Compound; Symmetry; System; Theory; Remark; Result
bare a-InGaZnO4; -; N atom (bonded to 2 C and Hf, and to Ga of the surface) of intact adsorbed Hf(NMe2)4, adsorbed at a surface density of 0.86 × 10¹⁴ per cm²; HSE06 ΔSCF on r2SCAN+rVV10 geometries; "not checked against measurements; one small patch, and a learned potential made the glass; partly dissociated, with a bond stretched by over 18%"; core-level N 1s binding-energy shift (relative to N bonded to 2 C and Hf in gaseous Hf(NMe2)4) 1.19 eV
LuSi; Cmcm; Si vacancy; r2SCAN; not checked against measurements; "migration volume (along c) -0.7 Å³; Vineyard attempt frequency (along c) 28 THz; magnitude of the saddle's imaginary frequency (along c) 4.4 THz"
the gas-phase reaction PH2(vinyl) → PH3 + C2H2; -; -; CCSD(T)//PBE0-D3(BJ); not checked against measurements; activation enthalpy at 298 K (one step) 323.9 kJ/mol
polar orthorhombic (Pca21) Hf0.5Zr0.5O2 with Gd on 6.25% of the cation sites and F on 3.12% of the anion sites; -; stress-free, one quasi-random Hf15Zr15Gd2O62F2 cell; LDA; -; "mean static permittivity (at fixed strain) 22.5; static permittivity along the long axis a (at fixed strain) 19.8; static permittivity along b (at fixed strain) 24.3; static permittivity along the polar axis c (at fixed strain) 23.4"